First-principles data

At the DFT-r2SCAN level, K2Nb3O6 (P63/mcm, hexagonal) shows a magnetic moment per atom of 0.00 μB/atom.

According to DFT-r2SCAN, Nb2VS4 (Pnnm, orthorhombic) has a magnetic moment per atom of 0.00 μB/atom.